Computed values

BaSrZnTeO6 [Cm] was studied in DFT-PBEsol (remark: doubtful: the cell and its end members may not have kept one structure), where its energy of mixing from Sr2ZnTeO6 and Ba2ZnTeO6 in the C2/m structure equals 11.29 meV/atom.